Formula	Space group	Case	Theory	Remark	Formation energy relative to that of interstitial N next to a vacancy of Al, vacancy on the 4i Al site whose nearest neighbor is Cu at 2.50 Å [eV]
CuAl	C2/m	N at a vacancy of Cu near Cu on Al's site, replacing one 4i Al atom whose nearest neighbor is Cu at 2.50 Å, cell with β = 125°	DFT-r2SCAN	not checked against measurements	-1.04